Calculated properties

r²SCAN predicts that Mg2TiTaWN5 (P63mc) has an avg. imaginary dielectric constant from band-to-band transitions (800–2500 nm) of 5.5, an average C_abs/V of a small sphere in water (λ = 700–1350 nm) of 11.3 μm² per μm³ and an average C_abs/V of a small sphere in water (λ = 400–700 nm) of 15.5 μm² per μm³.